Computed values

[DFT-r2SCAN] Cu (space group Fm-3m, cubic), brittle cleavage along a (100) sheet of Mg solutes occupying Cu lattice sites, Mg areal density 3.92 nm⁻², i.e. 1 per 4 in-plane primitive cells, uncharged cell, interlayer spacing 1.79 Å at the cut: traction at a rigid opening displacement of 2.2 Å = 4.61 GPa